orthorhombic ScGe2TaO6 (space group Amm2) was studied in PBEsol, where its volume per atom equals 13.2 Å³ per atom.
orthorhombic IrTiSi (space group Pnma) was studied in PBEsol, where its volume per atom equals 14.3 Å³ per atom.